First-principles data

Calculations on Ca2V2O7 in #92 with r2SCAN meta-GGA yield a modulus of elasticity in shear of 39 GPa and a modulus of elasticity in tension of 101 GPa.
With r2SCAN+rVV10, we obtain for PbVO3(OH) in Pc a modulus of elasticity in shear of 15 GPa and a modulus of elasticity in tension of 39 GPa.
With r2SCAN meta-GGA, we obtain for TaAu2 in P4/nmm a modulus of elasticity in shear of 26 GPa and a modulus of elasticity in tension of 73 GPa.
Calculations on NaLiAl3SbTe4 in Pm with r2SCAN+rVV10 yield a modulus of elasticity in shear of 15 GPa and a modulus of elasticity in tension of 38 GPa.
With r2SCAN+rVV10, we obtain for KAlTeSe in #15 a modulus of elasticity in shear of 9 GPa and a modulus of elasticity in tension of 25 GPa.
Calculations on TiRu4Ga5 in #164 with r2SCAN meta-GGA yield a modulus of elasticity in shear of 48 GPa and a modulus of elasticity in tension of 130 GPa.
Calculations on Hf3C2 in #70 with r2SCAN meta-GGA yield a modulus of elasticity in shear of 126 GPa and a modulus of elasticity in tension of 306 GPa.
With r2SCAN meta-GGA, we obtain for W5Si6 in #139 a modulus of elasticity in shear of 184 GPa and a modulus of elasticity in tension of 443 GPa.
With r2SCAN meta-GGA, we obtain for Nb4WO13 in #1 a modulus of elasticity in shear of 82 GPa and a modulus of elasticity in tension of 212 GPa.
With r2SCAN meta-GGA, we obtain for Ba4Pb2Ga3Ta3O18 in #44 a modulus of elasticity in shear of 88 GPa and a modulus of elasticity in tension of 223 GPa.
With r2SCAN meta-GGA, we obtain for Ge3SiO8 in P21/c a modulus of elasticity in shear of 164 GPa and a modulus of elasticity in tension of 408 GPa.
With GGA-PBEsol, we obtain for Ti3Al6Ge in #65 a modulus of elasticity in shear of 72 GPa and a modulus of elasticity in tension of 178 GPa.
With r2SCAN meta-GGA, we obtain for CuAl2VN4 in #121 a modulus of elasticity in shear of 91 GPa and a modulus of elasticity in tension of 238 GPa.
With r2SCAN meta-GGA, we obtain for Ca6Ag2SbTe9 in #162 a modulus of elasticity in shear of 6 GPa and a modulus of elasticity in tension of 17 GPa.
Calculations on antiperovskite La3SnN with r2SCAN meta-GGA yield a modulus of elasticity in shear of 44 GPa and a modulus of elasticity in tension of 111 GPa.
Calculations on Ca7AgGe7(PF6)F42 in R3 with r2SCAN meta-GGA yield a modulus of elasticity in shear of 16 GPa and a modulus of elasticity in tension of 34 GPa.
Calculations on CuBe2GaTe4 in #31 with r2SCAN+rVV10 yield a modulus of elasticity in shear of 34 GPa and a modulus of elasticity in tension of 87 GPa.
Calculations on ZnAu2O4 in #70 with r2SCAN meta-GGA yield a modulus of elasticity in shear of 27 GPa and a modulus of elasticity in tension of 74 GPa.
Calculations on Rb3Y4Cu6O4I13 in #51 with r2SCAN meta-GGA yield a modulus of elasticity in shear of 10 GPa and a modulus of elasticity in tension of 25 GPa.
Calculations on Mg2HfTi2CN4 in R3m with GGA-PBEsol yield a modulus of elasticity in shear of 157 GPa and a modulus of elasticity in tension of 378 GPa.
With r2SCAN meta-GGA, we obtain for Hf2Nb3Ge4 in #62 a modulus of elasticity in shear of 94 GPa and a modulus of elasticity in tension of 238 GPa.
Calculations on Sc2IrTe6 in #164 with r2SCAN+rVV10 yield a modulus of elasticity in shear of 12 GPa and a modulus of elasticity in tension of 32 GPa.
Calculations on ordered Cs0.5Li0.5Sn in #1 with r2SCAN+rVV10 yield a modulus of elasticity in shear of 10 GPa and a modulus of elasticity in tension of 24 GPa.
Calculations on CsRh6Al4As2 in P4/mmm with r2SCAN meta-GGA yield a modulus of elasticity in shear of 55 GPa and a modulus of elasticity in tension of 134 GPa.